Simulation summary

Within LDA, the (0 0 1) surface of α-sodium trioxovanadate(V) (11.1 Å thick film) is found to have an ionization energy of 7.15 eV.
a (0 0 1)-oriented PdSeS surface (P2<sub>1</sub>/c) (5.8 Å thick film) was studied in PBEsol, where its mean nearest-neighbour (NN) spacing equals 2.261 angstrom, its film thickness (nucleus to nucleus) equals 4.759 angstrom and its separation of the closest pair of atoms equals 2.107 angstrom.
Within r²SCAN, a film with its surfaces parallel to the (110) planes of CoFe (ca. 12 Å thick, outermost iron exchanged for ruthenium) is found to have a WF of 4.82 eV.
a (10-10)-oriented HfZr<sub>2</sub>N<sub>3</sub> surface (P-3m1) (5.6 Å thick film) was studied in WC, where its WF equals 3.32 eV.
β-diplatinum silicide was studied in r²SCAN, where its mean density of states in a window of roughly ±0.4 eV centred on E<sub>F</sub> equals 0.199 states/eV per atom.
Within MACE-MPA-0 (machine-learned potential), SrSnPb<sub>2</sub> (P4/mmm) is found to have a volume of 31.1 Å3/atom.
Within HSE06@PBE, a (1 0 0)-oriented t-zirconium dioxide surface (9.0 Å thick film) is found to have an ionization energy of 6.26 eV.
Within r2SCAN+rVV10, a substitutional Re impurity at the Mo site in TaMoS<sub>4</sub> (P-6m2) ((0001)-oriented, in-plane biaxial strain of -1.2%, 1 of 4 sites doped) is found to have a mean density of states in a window of roughly ±0.4 eV centred on E<sub>F</sub> of 0.397 states/eV per atom.